Simulation summary

Task: estimate the HSE06 ΔSCF on r²SCAN+rVV10 geometries result for a surface Si atom (bonded to 3 Si, and to Cl of the adsorbate; 0.4 Å below the adsorbate-free surface's top heavy atom; one of 3 alike) beside reacted GaCl3 (split into Ga (on Si) and 3 × Cl (on Si)) on bare Si(100), with buckled dimers (p(2×2)) (coverage 0.85 per nm²) (remark: its lab check passed, but had no case like this; other products may be lower).
Answer: core-level Si 2p3/2 binding energy (from the vacuum level of the adsorbate-free surface, calibrated to one measured line) 105.21 eV and core-level Si 2p3/2 binding-energy shift (relative to the substrate's own line) 0.91 eV